DFT results

r2SCAN+rVV10 run on OH-terminated amorphous SiO₂ (4.1 OH nm⁻²), HfI4 adsorbed on a full inhibitor layer of bis(dimethylamino)dimethylsilane (bound by SiMe2(NMe2)2 + H* → SiC4H12N* + C2H7N; 2.1 per nm²), surface cell area 1.45 nm² (remark: not checked against measurements; one patch of a glass that a learned potential made; the slab has a lower form) finished: adsorption energy for molecular (undissociated) adsorption, negative if favorable = -0.65 eV
r2SCAN ΔSCF on r2SCAN+rVV10 geometries run on Ir(111) with one fcc-bound O atom per four top-layer Ir atoms (2×2 periodicity), C atom (bonded to O and Mo, and to O of the surface) of intact adsorbed Mo(CO)6, surface concentration Γ = 0.98 nm⁻² (remark: its lab check passed, but had no case like this; partly dissociated, with a bond stretched by over 18%; at best metastable, as a reacted form is lower; a bond of the surface opens) finished: EB(C 1s) (EF = 0, calibrated to one experimental line) = 286.85 eV
r2SCAN ΔSCF run on amorphous phase of In-Ga-Zn-O with 3:1:1 cation stoichiometry, Ga atom (neighbours O at 1.85, 1.87, 1.89, 2.05 and 2.06 Å; nearest metal Zn at 2.90 Å), quenched, defect-free, sample ID 3 (remark: not checked against measurements; a learned potential made the glass) finished: Ga 2p core-level shift (CLS) from the mean Ga binding energy in the pristine film = 0.06 eV
ωB97M-V//ωB97X-D3(BJ) run on gas-phase dissociation BMe(NEt2)⁻ → B(NEt2) + CH3⁻ (remark: not checked against measurements; more diffuse functions might bind the anion more; the ion is at best metastable) finished: E_diss at 0 K = 2.71 eV
HSE06 hybrid DFT run on O-vacancy defect near the SiO₂–4H-SiC(11-20) interface, 0.6 Å into the amorphous SiO2 from interface 1, at a site bonded to 2 Si, Fermi level at the VBM of 4H-SiC, against O2 molecules (remark: one site in one model; not checked against measurements) finished: ΔEf, charge state +2 = 4.65 eV, ΔEf, charge state +1 = 4.65 eV, ΔEf, charge state 0 = 4.78 eV
r2SCAN+rVV10 run on 4-hydroxypent-3-en-2-one (acetylacetone enol) adsorbed on the bare AlN (10-10) facet, molecular adsorbate, areal density 1.08 nm⁻² (remark: at best metastable, as a reacted form is lower in r2SCAN+rVV10) finished: adsorbate charge state from Bader charge analysis (net charge, electron gain negative) = -0.70 e, E_vac(after adsorption) − E_vac(before adsorption) = -0.65 eV
HSE06 ΔSCF on r2SCAN geometries run on tungstenite (WS₂) (P6₃/mmc), (Cl_S + V_S) complex, 2H polytype, at the measured lattice, charge +1, atom: Cl with 3 W at 2.43 Å, part of the defect (remark: such values missed their lab check, which had only other elements) finished: Cl 2p core-level binding energy shift relative to substitutional Cl on the S site in charge state +1 = 0.01 eV
r2SCAN+rVV10 run on polar orthorhombic (Pca21) Hf0.5Zr0.5O2 with Ba on 3.12% of the cation sites and compensating vacancies on 1.56% of the O sites, (001) film at -1% biaxial strain, one quasi-random Zr16Hf15BaO63 cell (remark: not checked against measurements) finished: a-axis length = 5.219 Å, b lattice parameter = 4.992 Å, c = 5.123 Å